First-principles data

## one oxygen atom incorporated on the tantalum sublattice of TaSi₂ at 0.8 Å below the silicon-terminated (101̄2) face, O moves off-site on relaxation
rev-vdW-DF2 results
remark: a host atom moved far off its site; metastable, as a structure with a displaced host atom lies lower
O height above the topmost atoms of the clean surface: 0.33 Å
Δr(O) relative to the lattice site: 1.30 Å
closest oxygen–silicon contact distance: 1.70 Å
q_Bader(O): -1.57 e
maximum host-atom displacement: 1.33 Å

## O at the Σ11 (113)[11̄0] symmetric tilt grain boundary in bcc Mo, 1 solute atom per 0.99 nm²
RPBE results
remark: only its sign in r2SCAN was checked against measurements
free-surface minus interface segregation energy per solute atom (Rice-Wang, negative = embrittling), with the solute at its as-cleaved surface site: -1.63 eV